{"compound": "P-for-Ru substitution at the Σ5 (210)[001] symmetric tilt grain boundary in RuAl of CsCl type", "system": "Γ = 1/1.19 atoms/nm²", "method": "GGA-PBEsol", "remark": "not checked against measurements", "segregation energy from a substitutional site in bulk RuAl (negative if bound) (most stable site) [eV]": -2.71}